First-principles data

crystal; system; method; Arrhenius desorption activation energy of the intact molecule at 250 °C [eV]; log10 of the pre-exponential factor for molecular desorption in s⁻¹ at 250 °C; lg(k_des/s⁻¹), molecular desorption, T = 150 °C; lg(k_des/s⁻¹), molecular desorption, T = 250 °C; lg(k_des/s⁻¹), molecular desorption, T = 350 °C; lg(k_des/s⁻¹), molecular desorption, T = 450 °C
pristine Ru(0001); isopropanol adsorbed, lateral cell area: 1.01 nm²; transition-state theory on r2SCAN+rVV10; 1.02; 16.6; 4.5; 6.8; 8.4; 9.5